Calculations on ScMgZrZn (space group P4mm, tetragonal) with DFT (r2SCAN) yield a field gradient Vzz (Zn) of -1.15 ×10²¹ V/m², a field gradient's asymmetry (Zn) of 0.00, a quadrupole coupling size (Zn) of 3.40 MHz and a highest NQR line (Zn) of 1.02 MHz.
Calculations on Zr3RhIr2Zn3 (space group P-62m, hexagonal) with DFT (r2SCAN) yield a reflectance (450 nm) of 54 %, a reflectance (550 nm) of 47 %, a reflectance (633 nm) of 46 % and a reflectance (650 nm) of 46 %.
Calculations on LaYPt2Ga2 (space group P-3m1, trigonal) with DFT (r2SCAN) yield a width of hyperbolic range of 0.00 eV and a mean interband ε2 from 800 to 2500 nm of 34.
Calculations on wurtzite CuH with DFT (r2SCAN) yield an energy of formation of 0.12 eV/atom. In the lab, it shows a formation enthalpy of 5.1 kcal/mol (298 K).